Crystal  Space group  System  Theory  Remark  Result
corundum (aluminum(III) oxide)  -  Ru at the Al position, charge +2, spin 3/2, about C3 symmetry, nucleus: Al with 6 O at 1.80 to 2.06 Å, 2.88 Å from the atom with the most spin, mean of 3 alike  PBEsol on HSE06 geometries  -  ²⁷Al quadrupolar coupling constant -3.30 MHz; atomic spin population (Voronoi partitioning) 0.005 electrons
an O vacancy with added N near the interface of monoclinic HfO2(001) on amorphous SiO2  -  0.8 Å into the monoclinic HfO2 from interface 2  HSE06  one site in one model  total spin magnetisation in charge state +2 1 Bohr magnetons; distance from the N atom to its nearest bonded neighbor, O, in the +2 charge state 1.327 Å; intrinsic atomic orbital charge, N atom, q = +2 -0.27 e; largest atomic Hirshfeld spin population, on N, charge state +2 0.59 Bohr magnetons
AlH(CH₃) surface species on a NiAl(100) slab with aluminum termination  -  -  r2SCAN+rVV10//rev-vdW-DF2  the same calculation in rev-vdW-DF2 missed its lab check  reaction energy for formation from Al(s) and CH₄(g) -0.85 eV
tantalum heminitride  P3̄m1, #164  unsupported (101̄0) film with a thickness of 0.44 nm, made, 5-layer slab, Ta-terminated on both sides, outermost Ta–Ta interlayer spacing 0.89 Å before relaxation, transport along [0001] at 300 K  RPBE on rescaled r2SCAN geometries  not checked against measurements  G_ball/W 5.42 G₀/nm; Sharvin conductance per unit cross section G_Sh/A 0.938 ×10¹⁵ S/m²; area-normalized ballistic conductance relative to bulk 1.05; (σ/τ)/(σ/τ)_bulk at equal constant τ 0.396